Computed values

Crystal, Space group, Method, Result
Tb4Si2O7S3, I4_1/amd, DFT (r2SCAN), principal component of the electric field gradient at the silicon site 2.69 ×10²¹ V/m²; Si quadrupolar asymmetry parameter ηQ 0.99
Sr2Ir2Al, Immm, DFT (r2SCAN), principal component of the electric field gradient at the strontium site -10.4 ×10²¹ V/m²; Sr quadrupolar asymmetry parameter ηQ 0.49; Sr quadrupolar coupling constant CQ (absolute value) 76.6 MHz; highest nuclear quadrupole resonance frequency of strontium 12.5 MHz; principal component of the electric field gradient at the aluminum site 4.60 ×10²¹ V/m²; Al quadrupolar asymmetry parameter ηQ 0.41
Cu(SO2)2(PF6)2, Fdd2, DFT (r2SCAN), principal component of the electric field gradient at the copper site -21.1 ×10²¹ V/m²; Cu quadrupolar asymmetry parameter ηQ 0.02; Cu quadrupolar coupling constant CQ (absolute value) 112 MHz; highest nuclear quadrupole resonance frequency of copper 56.2 MHz; principal component of the electric field gradient at the phosphorus site 2.31 ×10²¹ V/m²; P quadrupolar asymmetry parameter ηQ 0.88
Sc2Cr4Al3C3, C2/c, DFT (r2SCAN), principal component of the electric field gradient at the scandium site -1.12 ×10²¹ V/m²; Sc quadrupolar asymmetry parameter ηQ 0.57; Sc quadrupolar coupling constant CQ (absolute value) 5.96 MHz; highest nuclear quadrupole resonance frequency of scandium 1.23 MHz
Ba2PdAu3Zn4, P-4m2, DFT (r2SCAN), principal component of the electric field gradient at the barium site -1.88 ×10²¹ V/m²; Ba quadrupolar asymmetry parameter ηQ 0.27; Ba quadrupolar coupling constant CQ (absolute value) 10.7 MHz; highest nuclear quadrupole resonance frequency of barium 5.42 MHz; principal component of the electric field gradient at the palladium site 7.38 ×10²¹ V/m²; Pd quadrupolar asymmetry parameter ηQ 0.00
Ag3CuSe2, I4_132, DFT (r2SCAN), principal component of the electric field gradient at the silver site 3.75 ×10²¹ V/m²; Ag quadrupolar asymmetry parameter ηQ 0.74; principal component of the electric field gradient at the copper site -6.96 ×10²¹ V/m²; Cu quadrupolar asymmetry parameter ηQ 0.00; Cu quadrupolar coupling constant CQ (absolute value) 37.0 MHz; highest nuclear quadrupole resonance frequency of copper 18.5 MHz
HfRhAl, Pnma, DFT (r2SCAN), principal component of the electric field gradient at the hafnium site -16.4 ×10²¹ V/m²; Hf quadrupolar asymmetry parameter ηQ 0.28; Hf quadrupolar coupling constant CQ (absolute value) 1338 MHz; highest nuclear quadrupole resonance frequency of hafnium 284 MHz; principal component of the electric field gradient at the rhodium site -6.33 ×10²¹ V/m²; Rh quadrupolar asymmetry parameter ηQ 0.56
Eu2Au6Al3, R-3c, DFT (r2SCAN), principal component of the electric field gradient at the europium site 4.81 ×10²¹ V/m²; Eu quadrupolar asymmetry parameter ηQ 0.00; Eu quadrupolar coupling constant CQ (absolute value) 105 MHz; highest nuclear quadrupole resonance frequency of europium 31.5 MHz; principal component of the electric field gradient at the aluminum site -1.34 ×10²¹ V/m²; Al quadrupolar asymmetry parameter ηQ 0.57
Ti2CrNi, P4/mmm, DFT (r2SCAN), principal component of the electric field gradient at the titanium site 1.15 ×10²¹ V/m²; Ti quadrupolar asymmetry parameter ηQ 0.00; Ti quadrupolar coupling constant CQ (absolute value) 6.89 MHz; highest nuclear quadrupole resonance frequency of titanium 1.48 MHz; principal component of the electric field gradient at the chromium site 3.25 ×10²¹ V/m²; Cr quadrupolar asymmetry parameter ηQ 0.00
CuFeCr4S8, F-43m, DFT (r2SCAN), principal component of the electric field gradient at the copper site 0.00 ×10²¹ V/m²; principal component of the electric field gradient at the iron site 0.00 ×10²¹ V/m²; principal component of the electric field gradient at the chromium site -0.56 ×10²¹ V/m²; Cr quadrupolar asymmetry parameter ηQ 0.00; Cr quadrupolar coupling constant CQ (absolute value) 2.03 MHz; highest nuclear quadrupole resonance frequency of chromium 1.02 MHz
Pd6Zn2Bi, C2/m, DFT (r2SCAN), principal component of the electric field gradient at the zinc site 4.34 ×10²¹ V/m²; Zn quadrupolar asymmetry parameter ηQ 0.52; Zn quadrupolar coupling constant CQ (absolute value) 12.8 MHz; highest nuclear quadrupole resonance frequency of zinc 3.67 MHz; principal component of the electric field gradient at the bismuth site -25.4 ×10²¹ V/m²; Bi quadrupolar asymmetry parameter ηQ 0.95
CaCuSn, P-6m2, DFT (r2SCAN), principal component of the electric field gradient at the calcium site -0.35 ×10²¹ V/m²; Ca quadrupolar asymmetry parameter ηQ 0.00; Ca quadrupolar coupling constant CQ (absolute value) 0.340 MHz; highest nuclear quadrupole resonance frequency of calcium 0.073 MHz; principal component of the electric field gradient at the copper site 8.03 ×10²¹ V/m²; Cu quadrupolar asymmetry parameter ηQ 0.00
Rb2Mg3SiAs4, C222, r2SCAN+rVV10, principal component of the electric field gradient at the rubidium site -2.41 ×10²¹ V/m²; Rb quadrupolar asymmetry parameter ηQ 0.83; Rb quadrupolar coupling constant CQ (absolute value) 7.78 MHz; highest nuclear quadrupole resonance frequency of rubidium 4.31 MHz; principal component of the electric field gradient at the silicon site 0.145 ×10²¹ V/m²; Si quadrupolar asymmetry parameter ηQ 0.07
Sc2Fe3Si4, P2_1/c, DFT (r2SCAN), principal component of the electric field gradient at the scandium site -2.25 ×10²¹ V/m²; Sc quadrupolar asymmetry parameter ηQ 0.82; Sc quadrupolar coupling constant CQ (absolute value) 12.0 MHz; highest nuclear quadrupole resonance frequency of scandium 2.38 MHz
Y2AuGa, P4/mmm, DFT (r2SCAN), principal component of the electric field gradient at the yttrium site -0.43 ×10²¹ V/m²; Y quadrupolar asymmetry parameter ηQ 0.00; principal component of the electric field gradient at the gallium site -4.07 ×10²¹ V/m²; Ga quadrupolar asymmetry parameter ηQ 0.00; Ga quadrupolar coupling constant CQ (absolute value) 16.8 MHz; highest nuclear quadrupole resonance frequency of gallium 8.41 MHz
BaCu6Te6S, P2, DFT (r2SCAN), principal component of the electric field gradient at the barium site 1.05 ×10²¹ V/m²; Ba quadrupolar asymmetry parameter ηQ 0.61; Ba quadrupolar coupling constant CQ (absolute value) 5.99 MHz; highest nuclear quadrupole resonance frequency of barium 3.18 MHz; principal component of the electric field gradient at the sulfur site -4.19 ×10²¹ V/m²; S quadrupolar asymmetry parameter ηQ 0.97
BaRuAsF, P4/nmm, DFT (r2SCAN), principal component of the electric field gradient at the barium site -7.79 ×10²¹ V/m²; Ba quadrupolar asymmetry parameter ηQ 0.00; Ba quadrupolar coupling constant CQ (absolute value) 44.5 MHz; highest nuclear quadrupole resonance frequency of barium 22.2 MHz; principal component of the electric field gradient at the ruthenium site 3.18 ×10²¹ V/m²; Ru quadrupolar asymmetry parameter ηQ 0.00
CoPd5Cu6, Immm, DFT (r2SCAN), principal component of the electric field gradient at the cobalt site -0.49 ×10²¹ V/m²; Co quadrupolar asymmetry parameter ηQ 0.27; Co quadrupolar coupling constant CQ (absolute value) 4.99 MHz; highest nuclear quadrupole resonance frequency of cobalt 1.06 MHz
HgAlSeBr, P3m1, r2SCAN+rVV10, principal component of the electric field gradient at the aluminum site -1.88 ×10²¹ V/m²; Al quadrupolar asymmetry parameter ηQ 0.00; Al quadrupolar coupling constant CQ (absolute value) 6.65 MHz; highest nuclear quadrupole resonance frequency of aluminum 2.00 MHz; principal component of the electric field gradient at the selenium site -11.1 ×10²¹ V/m²; Se quadrupolar asymmetry parameter ηQ 0.00
Mg3RhGa2, Immm, DFT (r2SCAN), principal component of the electric field gradient at the rhodium site 0.80 ×10²¹ V/m²; Rh quadrupolar asymmetry parameter ηQ 0.20; principal component of the electric field gradient at the gallium site -7.09 ×10²¹ V/m²; Ga quadrupolar asymmetry parameter ηQ 0.02; Ga quadrupolar coupling constant CQ (absolute value) 29.3 MHz; highest nuclear quadrupole resonance frequency of gallium 14.7 MHz
Ti3V2Ga3, P6_3/mcm, DFT (r2SCAN), principal component of the electric field gradient at the titanium site -2.97 ×10²¹ V/m²; Ti quadrupolar asymmetry parameter ηQ 0.36; Ti quadrupolar coupling constant CQ (absolute value) 17.7 MHz; highest nuclear quadrupole resonance frequency of titanium 3.75 MHz; principal component of the electric field gradient at the vanadium site -4.14 ×10²¹ V/m²; V quadrupolar asymmetry parameter ηQ 0.03
Cs3Li2UCl9, P-3m1, r2SCAN+U, principal component of the electric field gradient at the lithium site 0.135 ×10²¹ V/m²; Li quadrupolar asymmetry parameter ηQ 0.00; Li quadrupolar coupling constant CQ (absolute value) 0.131 MHz; highest nuclear quadrupole resonance frequency of lithium 0.065 MHz
TbFeSi, P4/nmm, DFT (r2SCAN), principal component of the electric field gradient at the iron site -0.51 ×10²¹ V/m²; Fe quadrupolar asymmetry parameter ηQ 0.68; principal component of the electric field gradient at the silicon site 0.64 ×10²¹ V/m²; Si quadrupolar asymmetry parameter ηQ 0.56
bismuth oxysulfide, I4/mmm, DFT (r2SCAN), principal component of the electric field gradient at the bismuth site -16.6 ×10²¹ V/m²; Bi quadrupolar asymmetry parameter ηQ 0.00; Bi quadrupolar coupling constant CQ (absolute value) 169 MHz; highest nuclear quadrupole resonance frequency of bismuth 28.1 MHz; principal component of the electric field gradient at the oxygen site 0.69 ×10²¹ V/m²; O quadrupolar asymmetry parameter ηQ 0.00